DFT results

Within PBE0-D3(BJ)/SMD//B3LYP-D4, Si-N bond cleavage in Si(NH₂)F₂-N(SiH₃)₂ (silicon nitride cluster model) by HO₂⁻ in water, O-O bond of HO₂⁻ retained (1 M etchant, 3 more waters treated explicitly, associative channel) (remark: this method missed its lab check; the vibrations don't confirm a saddle) is found to have a ΔG‡ for Si-O bond formation via TS3 measured from the separated reactants at 25 °C of 9.8 kJ/mol.